When Co2Rh3Pt2 (C2/m) is calculated with AM05, the net spin moment is 0.74 μ_B/atom.